Simulation summary

Formula & Symmetry & System & Method & Remark & Result & measured \\
\hline
Ni4Al & Imma & (001) surface, 11.9 Å film & PBEsol+DMFT & - & maximum dynamically screened moment of a d shell in the paramagnetic state 0.369 Bohr magnetons; maximum short-time (τ = 0) d-shell moment 1.013 Bohr magnetons; quasiparticle mass renormalization 1.978 & - \\
(11$\bar{2}$0)-oriented rhombohedral ordered Hf$_{0.5}$Ti$_{0.5}$N surface & R$\bar{3}$m & 6.2 Å slab & r²SCAN+SOC & - & work function Φ 3.18 eV & - \\
monoclinic ordered Ba$_{0.25}$Sr$_{0.75}$Ir & Pm & - & BEEF-vdW & - & N(E) within ~0.4 eV of E$_F$ 0.607 states/eV per atom; excess enthalpy over a mechanical mixture of Pnma BaIr and Pnma SrIr 4.262 meV atom⁻¹ & - \\
(110)-oriented cubic Rh$_2$MgSi surface & Fm$\bar{3}$m & 6.3 Å slab & r²SCAN+D3(BJ) & - & N(E) within ~0.2 eV of E$_F$ 0.466 states/eV per atom & - \\
orthorhombic IrCr & Pmma & - & SevenNet-l3i5 (machine-learned potential) & - & volume per atom 13.1 Å3/atom & - \\
rhombohedral Al$_2$MgSe$_4$ & R$\bar{3}$m & nanosheet, 1L & HLE17 & - & conduction band minimum below the vacuum level 4.40 eV & - \\
PtPd5GeSi2 & Amm2 & (010) surface, 16.7 Å film & v2-sregTM & - & N(E) within ~0.2 eV of E$_F$ 0.221 states/eV per atom & - \\
monoclinic AgYSrSe$_3$ & C2/m & neutral interstitial Ar ($\mathrm{Ar_{i}}$), 36-atom supercell, elemental reference states & r²SCAN+SOC & doubtful: it includes the strain energy of another functional's geometry & defect formation energy 2.10 eV & - \\
(10$\bar{1}$1)-oriented rhombohedral MoTa$_6$ surface & R$\bar{3}$ & 8.2 Å slab & r2SCAN meta-GGA & - & computed E$_g$ 0.00 eV & - \\
2H-MoTe$_2$ & - & - & r2SCAN meta-GGA & - & computed width of the largest electronic gap close to E$_F$ 0.887 eV; computed HOMO-LUMO energy gap ΔE$_{HL}$ 0.887 eV & band gap 1.0 eV (single crystal, resistivity versus temperature) \\
tetragonal Hg$_3$STe$_2$ & I$\bar{4}$m2 & - & r2SCAN meta-GGA & - & a-axis length 4.528 Å; c-axis length 18.88 Å; density 7.624 g cm⁻³; average nearest-neighbor distance 2.728 Å; shortest interatomic distance d$_{min}$ 2.632 Å & - \\
(100)-oriented tetragonal RhIrLaSb$_2$ surface & P4/nmm & 9.1 Å slab & r²SCAN+SOC & doubtful: it includes the strain energy of another functional's geometry & surface energy per unit area 0.91 J/m2 & - \\
Na3NpO4 & Fmmm & N substituting for O (site 2 of 3), 1 in 16 & r2SCAN meta-GGA & - & total magnetic moment per cell 7 Bohr magnetons; largest single-site spin moment (m$_{max}$) 2.262 Bohr magnetons & - \\
monoclinic ordered Sn$_{0.25}$Si$_{0.75}$ & C2/m & neutral Sn vacancy ($\mathrm{V_{Sn}}$), supercell of 32 atoms & r2SCAN meta-GGA & - & mean outward NN displacement Δr around the defect -0.337 Å; maximum host-atom displacement 0.704 Å & - \\
(100)-oriented tetragonal MgSO$_4$ surface & I$\bar{4}$ & 13.1 Å slab & HSE06 hybrid DFT & - & surface energy per unit area 0.48 J/m2 & - \\
NiSi2 & Fm-3m & (311) surface, 4.9 Å film & r²SCAN+rVV10 & - & surface energy per unit area 1.88 J/m2 & - \\
(010)-oriented monoclinic ordered In$_{0.8}$Ga$_{0.2}$As$_{0.8}$Sb$_{0.2}$ surface & Cm & 4.3 Å slab & HSE06 hybrid DFT & - & computed E$_g$ 2.07 eV & - \\
sphalerite (ZnS) & - & Si atom occupying a S lattice site ($\mathrm{Si_{S}}$), 1 of 16 replaced & r2SCAN meta-GGA & - & total magnetic moment per cell 2 Bohr magnetons; largest single-site spin moment (m$_{max}$) 0.511 Bohr magnetons & - \\
Mg2Zn4S5Te & P3 & - & HSE06 hybrid DFT & - & computed width of the largest electronic gap close to E$_F$ 3.370 eV; computed HOMO-LUMO energy gap ΔE$_{HL}$ 3.370 eV & - \\
monoclinic CuLaS$_2$ & P2$_1$/c & Te atom occupying a S lattice site ($\mathrm{Te_{S}}$) (3-fold site), 1 of 16 replaced & DD-RSH-CAM+SOC & - & computed width of the largest electronic gap close to E$_F$ 2.163 eV; computed HOMO-LUMO energy gap ΔE$_{HL}$ 2.163 eV & - \\
MoPt9In2 & P4/mmm & - & optB86b-vdW & - & N(E) within ~0.4 eV of E$_F$ 0.633 states/eV per atom & - \\
tetragonal PdMg$_2$ & I4$_1$/amd & neutral Mg vacancy ($\mathrm{V_{Mg}}$) (14-fold site), supercell of 48 atoms & HSE06 hybrid DFT & - & N(E) within ~0.4 eV of E$_F$ 0.325 states/eV per atom & - \\
monoclinic Cu$_2$PdSc$_8$ & C2/m & - & DFT (PBEsol) & - & elastic Debye temperature θ$_D$ 329.4 K & - \\
tetragonal ordered LiTiPtAl$_{0.25}$Ga$_{0.75}$ & I4mm & - & PET-OMAD-S (machine-learned potential) & - & maximum zone-centre vibrational frequency of the computational cell 446.8 1/cm & - \\
AgGa2Se4 & P-42m & Cu substituting for Ag, 1 in 4 & vdW-DF3-opt2 & doubtful: it includes the strain energy of another functional's geometry & substitutional energy -0.26 eV & - \\
Ba3InSb2O9 & P-3m1 & neutral Sb vacancy, 45-atom cell & r2SCAN meta-GGA & - & mean outward NN displacement Δr around the defect 0.238 Å; maximum host-atom displacement 0.269 Å & - \\
monoclinic SnCd$_2$Pb$_4$Te$_7$ & Cm & Ga atom occupying a Pb lattice site ($\mathrm{Ga_{Pb}}$) (site 2 of 4), 1 of 12 replaced & SG4 & - & substitutional energy 0.49 eV & - \\
(010)-oriented orthorhombic RuTi$_3$ surface & Immm & 13.3 Å slab & PET-OMAD-S (machine-learned potential) & - & surface energy per unit area 2.09 J/m2 & - \\
Ta2W2SSe7 & P3m1 & Sb substituting for Se (site 3 of 7), 1 in 21 & rVV10 & - & N(E) within ~0.4 eV of E$_F$ 0.527 states/eV per atom & - \\
Na2LiTlCl6 & R3 & - & HSE06 hybrid DFT & - & computed HOMO-LUMO energy gap ΔE$_{HL}$ 3.813 eV & - \\
orthorhombic PdNb$_6$Ta$_5$ & Immm & - & HSE06 hybrid DFT & - & computed E$_g$ 0.00 eV & - \\
monoclinic Cu$_6$Pd$_6$Ca & C2/m & neutral Pd vacancy ($\mathrm{V_{Pd}}$) (site 1 of 3), supercell of 26 atoms & HSE06 hybrid DFT & - & N(E) within ~0.4 eV of E$_F$ 0.215 states/eV per atom & - \\